DFT results

crystal  space group  case  functional  mean atomic volume [A^3/atom]
NiRu$_7$  P-6m2, No. 187  -0.5% (10-10) biaxial strain  DFT (r2SCAN)  13.2